Formula	Space group	System	Theory	Remark	Result
FeCr₃Mn₂O₈	R3̄m	-	r²SCAN+rVV10	-	largest spin moment on one atom 4.038 μB
RhSeSO₈	Cm	-	rev-vdW-DF2	-	largest spin moment on one atom 0.515 μB; energy of mixing from RhS2O8 and RhSe2O8 in the C2/m structure 1.985 meV/atom
calcium titanate-type magnesium aluminium oxide	-	Te-for-Al substitution (Te_{Al}), 1 in every 12 substituted	DFT-r2SCAN	doubtful: differences from other cells or methods may come from unequal k-meshes, smearings or other settings	largest spin moment on one atom 0.181 μB
Y2CdSe4	I41/amd	Sb substituting for Se, 1 in 16	DFT-r2SCAN	-	largest spin moment on one atom 0.289 μB
PuOCl (plutonium oxide chloride)	P4/nmm	-	MS1	-	largest spin moment on one atom 5.044 μB
graţianite (Bi₂MnS₄)	-	-	optB86b-vdW	not the ground state	largest spin moment on one atom 4.255 μB
VMg₄O₅	I4/m	(001) face, thickness t = 8.5 Å	DFT-r2SCAN	not the ground state	largest spin moment on one atom 2.379 μB
hexagonal magnesium boronitride	-	Ru-for-Mg substitution (Ru_{Mg}) (4-fold site), 1 in every 18 substituted	DFT-r2SCAN	doubtful	largest spin moment on one atom 2.356 μB
Pt4Ag	-	(101) film, about 10 Å thick ({531} on the underlying cubic axes), with Rh for the outermost Pt	DFT-r2SCAN	doubtful	largest spin moment on one atom 1.157 μB
MnMgRbCsF₆	Pmmm	-	PBEsol+SOC	-	largest spin moment on one atom 4.560 μB; largest orbital moment on one atom, in size 0.000 μB
perovskite CrInO₃	-	(001) face, thickness t = 10.3 Å	DFT-HSE06	not the ground state	largest spin moment on one atom 2.593 μB
Mg₂EuH₆	P4/mmm	-	r²SCAN+SOC	-	largest spin moment on one atom 6.510 μB; largest orbital moment on one atom, in size 0.162 μB